Simulation summary

Compound & Space group & Case & Theory & Remark & Result \\
\hline
ordered Ba₀.₅Sr₀.₅Au₂ & - & (100)-oriented slab, about 7 Å thick ({11-20} on the underlying hexagonal axes), with Cu for the outermost Au & PBEsol & - & ⟨d_NN⟩ 2.705 angstrom; z_max − z_min of the atomic positions 4.458 angstrom; minimum distance d_min from a substitution site to any atom in the rest of the slab 2.558 angstrom \\
NbW₂Mo₄(100) & I4mm & 6.3 Å film & r2SCAN & doubtful: the cells may differ in a second way, such as a distortion that only some of them made, so their differences needn't come from the stated change & ⟨d_NN⟩ 2.542 angstrom; vertical distance between the film's topmost and bottommost nuclei 5.011 angstrom; minimum nearest-neighbour distance 2.473 angstrom \\
NbV₆Mo₂ & - & (001)-oriented slab, about 9 Å thick (on the ordered crystal's own axes), with Cr for the outermost V & PBEsol & - & ⟨d_NN⟩ 2.442 angstrom; z_max − z_min of the atomic positions 7.211 angstrom; minimum distance d_min from a substitution site to any atom in the rest of the slab 2.327 angstrom \\
BaInP(100) & Pnma & 7.6 Å film & r2SCAN & - & ⟨d_NN⟩ 2.675 angstrom; vertical distance between the film's topmost and bottommost nuclei 5.983 angstrom; minimum nearest-neighbour distance 2.440 angstrom \\
ZrTi₂Ru₃(110) & P4/mmm & 8.8 Å film & r2SCAN & - & ⟨d_NN⟩ 2.597 angstrom; vertical distance between the film's topmost and bottommost nuclei 7.085 angstrom; minimum nearest-neighbour distance 2.517 angstrom \\
ScHfNi(001) & Pnma & 7.6 Å film & r2SCAN & - & ⟨d_NN⟩ 2.481 angstrom; vertical distance between the film's topmost and bottommost nuclei 6.469 angstrom; minimum nearest-neighbour distance 2.392 angstrom \\
RuCu & - & (112̄0)-oriented slab, about 8 Å thick, with Co for the outermost Ru & PBEsol & - & ⟨d_NN⟩ 2.408 angstrom; z_max − z_min of the atomic positions 6.068 angstrom; minimum distance d_min from a substitution site to any atom in the rest of the slab 2.329 angstrom \\
Pt3AgCu8 & C2/m & (001) surface, 12.8 Å film & r2SCAN & - & ⟨d_NN⟩ 2.560 angstrom \\
TiPt2 & - & (010) film, about 8 Å thick, with Ag for the outermost Pt & PBEsol & - & ⟨d_NN⟩ 2.664 angstrom; z_max − z_min of the atomic positions 5.999 angstrom; minimum distance d_min from a substitution site to any atom in the rest of the slab 2.819 angstrom \\
SrRuSb₂(100) & P4/nmm & 8.7 Å film & r2SCAN & - & ⟨d_NN⟩ 2.829 angstrom; vertical distance between the film's topmost and bottommost nuclei 7.015 angstrom; minimum nearest-neighbour distance 2.544 angstrom \\
YTaAl(100) & P4/nmm & 8.1 Å film & r2SCAN & - & ⟨d_NN⟩ 2.829 angstrom; vertical distance between the film's topmost and bottommost nuclei 6.289 angstrom; minimum nearest-neighbour distance 2.723 angstrom \\
ZrNb₂Mo₂ & - & (001)-oriented slab, about 9 Å thick (on the ordered crystal's own axes), with W for the outermost Mo & PBEsol & - & ⟨d_NN⟩ 2.714 angstrom; z_max − z_min of the atomic positions 7.107 angstrom; minimum distance d_min from a substitution site to any atom in the rest of the slab 2.623 angstrom \\
Ti₂FeIn & - & (110)-oriented slab, about 8 Å thick (on the ordered crystal's own axes), with Cd for the outermost In & PBEsol & - & ⟨d_NN⟩ 2.530 angstrom; z_max − z_min of the atomic positions 6.338 angstrom; minimum distance d_min from a substitution site to any atom in the rest of the slab 2.932 angstrom \\
MnNi₃(0001) & R3̄m & 16.2 Å film & PBEsol & - & ⟨d_NN⟩ 2.450 angstrom; vertical distance between the film's topmost and bottommost nuclei 14.15 angstrom; minimum nearest-neighbour distance 2.431 angstrom \\
Ti₂Co₂Pd(101) & P4/mbm & 9.3 Å film & r2SCAN & - & ⟨d_NN⟩ 2.393 angstrom; vertical distance between the film's topmost and bottommost nuclei 8.629 angstrom; minimum nearest-neighbour distance 2.231 angstrom \\
Ru2RhCo3 & P3m1 & (11-20) surface, 7.9 Å film & PBEsol & - & ⟨d_NN⟩ 2.432 angstrom; vertical distance between the film's topmost and bottommost nuclei 6.576 angstrom; minimum nearest-neighbour distance 2.330 angstrom \\
BaYCuSe3 & P21/m & (010) surface, 8.2 Å film & HSE06 & - & ⟨d_NN⟩ 2.642 angstrom; vertical distance between the film's topmost and bottommost nuclei 7.112 angstrom; minimum nearest-neighbour distance 2.366 angstrom \\
InBP₂(112̄0) & P3m1 & 9.0 Å film & r2SCAN & - & ⟨d_NN⟩ 2.156 angstrom; vertical distance between the film's topmost and bottommost nuclei 8.910 angstrom; minimum nearest-neighbour distance 1.849 angstrom \\
SrZn₃(100) & Pmmn & 8.6 Å film & r2SCAN & - & ⟨d_NN⟩ 2.721 angstrom; vertical distance between the film's topmost and bottommost nuclei 6.742 angstrom; minimum nearest-neighbour distance 2.514 angstrom \\
Pd₃Au₄Cu(010) & C2/m & 10.0 Å film & r2SCAN & - & ⟨d_NN⟩ 2.741 angstrom; vertical distance between the film's topmost and bottommost nuclei 8.138 angstrom; minimum nearest-neighbour distance 2.663 angstrom \\
Fe₂Co₅Ni₂Si(110) & P4/mmm & 3.5 Å film & PBEsol & - & ⟨d_NN⟩ 2.288 angstrom; vertical distance between the film's topmost and bottommost nuclei 2.501 angstrom; minimum nearest-neighbour distance 2.225 angstrom \\
vanadium aluminum carbide & - & (112̄0)-oriented slab, about 7 Å thick (on the ordered crystal's own axes), with In for the outermost Al & PBEsol & - & ⟨d_NN⟩ 2.133 angstrom; z_max − z_min of the atomic positions 6.116 angstrom; minimum distance d_min from a substitution site to any atom in the rest of the slab 2.763 angstrom \\
Zr₂Fe₃Si(101̄0) & P6₃/mmc & 8.5 Å film & r2SCAN & - & ⟨d_NN⟩ 2.586 angstrom; vertical distance between the film's topmost and bottommost nuclei 7.248 angstrom; minimum nearest-neighbour distance 2.352 angstrom \\
CoPtNi₃Al₃(110) & P4mm & 10.0 Å film & r2SCAN & - & ⟨d_NN⟩ 2.410 angstrom; vertical distance between the film's topmost and bottommost nuclei 8.297 angstrom; minimum nearest-neighbour distance 2.314 angstrom \\